DFT results

Formula	System	Functional	Remark	C_Q (e²qQ/h) of ¹⁷O [MHz]	EFG asymmetry parameter η
melt-quenched amorphous InGaZnO4 (quench rate 270 K/ps)	O atom (bonded to 1 In, 1 Ga and 1 Zn at 1.86 to 2.04 Å), defect-free, quenched sample 5	DFT-r2SCAN	such values missed their lab check; a learned potential made the glass	4.48	0.84